interstitial F at the Σ9 (221)[1-10] symmetric tilt grain boundary in CsCl-type RuAl, 1.25 solute atoms per nm²
functional: r²SCAN
remark: not checked against measurements
segregation energy from the same sort of site in bulk RuAl (negative if bound) at the most stable site: -2.68 eV